Calculated properties

At the r2SCAN meta-GGA level, trigonal LiYSeTe (#156) shows a harmonic mean of the directional hole effective masses of 0.392 mₑ.

According to DFT (PBEsol), rhombohedral AlIn3O6 (#146) (remark: doubtful) has a harmonic mean of the directional hole effective masses of 2.674 mₑ.

According to r2SCAN meta-GGA, MgLuAlO4 (Imma) (remark: doubtful) has a harmonic mean of the directional hole effective masses of 1.906 mₑ.

At the mBEEF level, rhombohedral Ba3GeS4O (#160) (remark: doubtful) shows a harmonic mean of the directional hole effective masses of 1.162 mₑ.

According to DFT-LDA, trigonal ZnAt2 (#164) has a harmonic mean of the directional hole effective masses of 0.397 mₑ, an arithmetic mean of the Voigt and Reuss shear moduli of 10.45 GPa, a Young's modulus (Voigt–Reuss–Hill average) of 27.39 GPa, an elastic stiffness coefficient c11 of 57.88 GPa and an elastic stiffness coefficient c12 of 23.96 GPa.

According to r2SCAN meta-GGA, tetragonal Sr2CuInO3S (#129) has a harmonic mean of the directional hole effective masses of 1.148 mₑ.

According to DFT (PBEsol), hexagonal lutetium oxysulfide (Lu2O2S) (#194) has a harmonic mean of the directional hole effective masses of 1.057 mₑ, an arithmetic mean of the Voigt and Reuss shear moduli of 70.04 GPa, a Young's modulus (Voigt–Reuss–Hill average) of 179.4 GPa, an elastic stiffness coefficient c11 of 224.7 GPa and an elastic stiffness coefficient c12 of 106.8 GPa.

At the MN15-L level, KAgTe (P-6m2) shows a harmonic mean of the directional hole effective masses of 0.248 mₑ.

According to PBEsol+D3(BJ), tetragonal Be2AuGaSe4 (#121) has a harmonic mean of the directional hole effective masses of 0.271 mₑ, an arithmetic mean of the Voigt and Reuss shear moduli of 30.58 GPa, a Young's modulus (Voigt–Reuss–Hill average) of 81.26 GPa, an elastic stiffness coefficient c11 of 105.4 GPa and an elastic stiffness coefficient c12 of 62.17 GPa.

At the DFT (PBEsol) level, monoclinic manganese niobate (MnNb2O6) (#12) shows a harmonic mean of the directional hole effective masses of 1.064 mₑ, an arithmetic mean of the Voigt and Reuss shear moduli of 42.69 GPa, a Young's modulus (Voigt–Reuss–Hill average) of 113.9 GPa, a largest local magnetic moment (spin contribution) of 4.140 μ_B, a Voigt-Reuss-Hill Poisson ratio ν_VRH of 0.334 and a polycrystalline longitudinal sound velocity of 5.848 km/s.

According to r2SCAN meta-GGA, cubic Sr2Sn (#225) has a harmonic mean of the directional hole effective masses of 0.568 mₑ, an arithmetic mean of the Voigt and Reuss shear moduli of 17.58 GPa, a Young's modulus (Voigt–Reuss–Hill average) of 43.35 GPa, an elastic stiffness coefficient c11 of 57.49 GPa and an elastic stiffness coefficient c12 of 11.81 GPa.

According to DFT-LDA, tetragonal Zn2OS (#122) has a harmonic mean of the directional hole effective masses of 0.407 mₑ.